formula	symmetry	case	method	result
AlAs	F-43m	Si on As's site at the Al core of the 90° Shockley partial, Burgers vector 1/6⟨112⟩, line along ⟨110⟩, glide plane (111), core structure: glide set, with the double-period reconstruction, one defect per 16.1 Å of line	r²SCAN	d_NN(Si), bulk, q = -1 2.40 Å; Löwdin atomic charge on Si in the bulk (q = -1) -0.43 e
C	Fd-3m	Si on C's site at the Frank partial of interstitial type, Burgers vector 1/3⟨111⟩, line along ⟨110⟩, fault plane (111), core structure: 5/7 ring, with every atom fourfold, one defect per 10.1 Å of line	r²SCAN	d_NN(Si), bulk, q = 0 1.72 Å; Löwdin atomic charge on Si in the bulk (q = 0) 1.27 e; ΔV_rel (bulk, q = 0) 9.0 Å³